DFT results

| Formula | Case | Theory | Remark | Result |
|---|---|---|---|---|
| m-zirconium oxide | C interstitial defect, spin magnetic moments of 1 and 0 μB in charge states +1 and 0, respectively | hybrid DFT (HSE06) | one charge is never the lowest (negative U); the host also self-traps holes; from an extrapolated curve; such barriers missed their lab check, and real ones can be far lower | classical barrier for hole capture at charge state 0 (configuration-coordinate diagram) 1.40 eV |
| monoclinic hafnium dioxide | C substitutional on O next to a La substitutional on Hf, O site surrounded by 3 Hf atoms averaging 2.08 Å away, m_tot(q = +2) = 1 μB, m_tot(q = +1) = 2 μB, q = +1 not in its ground-state configuration | HISS | it has rearranged away from the named sites; one charge is never the lowest (negative U); such barriers missed their lab check, and real ones can be far lower | classical thermal barrier for electron capture from the 1D configuration-coordinate model, starting charge state +2 0.16 eV; Marcus electron-capture barrier, q = +2 0.14 eV |